First-principles data

DFT (r2SCAN) run on monoclinic Rb2CdThSe4 in P2/m, monoclinic finished: m_e* = 0.29 m_e
DFT (PBEsol) run on orthorhombic BaPb2O3 in Immm, orthorhombic finished: m_e* = 0.26 m_e
DFT (r2SCAN) run on monoclinic Rb2NaInICl3 in Pm, monoclinic finished: m_e* = 0.77 m_e
DFT (r2SCAN) run on orthorhombic HgZnS2 in Pmc2_1, orthorhombic finished: m_e* = 0.12 m_e
DFT (r2SCAN) run on monoclinic K2Cd2SPo2 in C2/m, monoclinic finished: m_e* = 0.15 m_e
DFT (PBEsol) run on tetragonal Cu4ZrS4 in I-42m, tetragonal (remark: doubtful) finished: m_e* = 0.53 m_e
HSE03 run on cubic CaHfIrAl in F-43m, cubic finished: m_e* = 0.83 m_e
mTASK run on Ca2SnI6 in C2/m finished: m_e* = 0.76 m_e
DFT (PBEsol) run on cubic LiYAuAl in F-43m, cubic finished: m_e* = 0.55 m_e
DFT (r2SCAN) run on trigonal KGeAs in P3m1, trigonal finished: m_e* = 0.11 m_e
DFT (LDA) run on monoclinic Ga4TeSe2S in Pm, monoclinic (remark: doubtful) finished: m_e* = 0.20 m_e
DFT (r2SCAN) run on triclinic Ag2Mg2In2TeSe5 in P1, triclinic finished: m_e* = 0.13 m_e
HISS run on tetragonal Ag3AsS4 in I-42m, tetragonal finished: m_e* = 0.23 m_e
MGGAC run on tetragonal Ba2ZrS2Te2 in I4/mmm, tetragonal finished: m_e* = 0.33 m_e
SCAN+rVV10 run on monoclinic Ba2Nb2O7 in C2/m, monoclinic finished: m_e* = 0.56 m_e
DFT (r2SCAN) run on Mg2Cd3STe4 in R3m finished: m_e* = 0.15 m_e
optB86b-vdW run on monoclinic BiAlTe3 in P2_1/m, monoclinic (remark: doubtful) finished: m_e* = 0.50 m_e
rSCAN run on orthorhombic Cd3ZnS2Te2 in Pmm2, orthorhombic finished: m_e* = 0.11 m_e
TASK run on B4N3P in Pm finished: m_e* = 0.41 m_e
LMBJ run on monoclinic Sc2CuAgSe4 in Cm, monoclinic (remark: doubtful) finished: m_e* = 0.98 m_e
mBEEF run on tetragonal NaCuS in P4/nmm, tetragonal finished: m_e* = 0.21 m_e
r2SCAN-L run on Li2CdSnSeSTe2 in Cm (remark: doubtful) finished: m_e* = 0.30 m_e
PBEsol+D3(BJ) run on trigonal CsGeSbBr6 in P312, trigonal finished: m_e* = 0.64 m_e
hybrid DFT (HSE06) run on CuInSiS4 in I-4 finished: m_e* = 0.29 m_e